Crystal	Space group	Case	Functional	Remark	Result
Cd4S3Se	Pm	under +3% shear between [100] and [001]	r2SCAN meta-GGA	-	reciprocal of the direction-averaged inverse hole effective mass 0.389 mₑ; total energy per atom referenced to zero strain 1.058 meV per atom; σ_shear 0.424 GPa
MgCd3ZnS3Se2	P1	ordering with P1 symmetry, 47% of pairs unlike	WC	-	reciprocal of the direction-averaged inverse hole effective mass 0.354 mₑ
Ga5Al3N8	Amm2	-	r2SCAN meta-GGA	-	reciprocal of the direction-averaged inverse hole effective mass 0.573 mₑ
CaCdMo2O8	I-4	-	SCAN	doubtful	reciprocal of the direction-averaged inverse hole effective mass 2.249 mₑ
SnSiO3	R3m	-	r2SCAN meta-GGA	-	reciprocal of the direction-averaged inverse hole effective mass 0.483 mₑ; maximum phonon frequency at Γ (simulation cell) 805.4 cm⁻¹
Ba2CdN2	I4/mmm	ε_[110] = -0.5%, uniaxial	r2SCAN meta-GGA	doubtful	reciprocal of the direction-averaged inverse hole effective mass 0.715 mₑ
Y4Hf3Zr3O18	Cm	at 5 GPa	DFT (PBEsol)	-	reciprocal of the direction-averaged inverse hole effective mass 1.236 mₑ
B6As5Sb	Pm	-	v2-sregTM	-	reciprocal of the direction-averaged inverse hole effective mass 0.239 mₑ; median energy of optical excitations 5.458 eV
γ-silicon nitride	-	ε_[110] = +0.8%, uniaxial	r2SCAN meta-GGA	-	reciprocal of the direction-averaged inverse hole effective mass 0.746 mₑ; total energy per atom referenced to zero strain 1.083 meV per atom; uniaxial tensile stress (negative in compression) 5.242 GPa
NiAg2Mn2O6	R3	at 4 GPa	r2SCAN meta-GGA	doubtful	reciprocal of the direction-averaged inverse hole effective mass 4.806 mₑ
CaMn3SiGe3O12	R-3	-	LDA+U	not the ground state	reciprocal of the direction-averaged inverse hole effective mass 5.129 mₑ; maximum local spin moment 4.635 μB
MgHg2Zn2Se5	C2221	-	DFT (PBEsol)	doubtful: the gap is so narrow that the bands may be inverted	reciprocal of the direction-averaged inverse hole effective mass 0.103 mₑ
C4H12Br4FeAs	F-43m	under +4.5% shear between [001] and [110]	rVV10	-	reciprocal of the direction-averaged inverse hole effective mass 1.032 mₑ; maximum local spin moment 3.671 μB; total energy per atom referenced to zero strain 0.525 meV per atom; σ_shear 0.249 GPa
H3PO4	Cm	at 2 GPa	r2SCAN+D4	doubtful	reciprocal of the direction-averaged inverse hole effective mass 2.691 mₑ
As3SeS2Cl3	P1	P1 order with 53% unlike pairs	HISS	-	reciprocal of the direction-averaged inverse hole effective mass 1.135 mₑ
C6H10INO2	P-1	-	DFT-LDA	doubtful	reciprocal of the direction-averaged inverse hole effective mass 3.184 mₑ